{"formula": "Na2Se", "sg": "P63/mmc", "case": "against: water", "xc": "DD-RSH-CAM", "theoretical Eg (DD-RSH-CAM) [eV]": 3.89}
{"formula": "BiScO4", "sg": "P2/c", "xc": "DD-RSH-CAM", "theoretical Eg (DD-RSH-CAM) [eV]": 3.84}
{"formula": "RbKPdTeO₅", "sg": "#59", "xc": "DD-RSH-CAM", "theoretical Eg (DD-RSH-CAM) [eV]": 5.42}
{"formula": "chalcopyrite AgGaS2", "sg": "I-42d", "xc": "DD-RSH-CAM", "theoretical Eg (DD-RSH-CAM) [eV]": 2.89, "observed": "band gap 2.7 eV (300 K, thermal gap)"}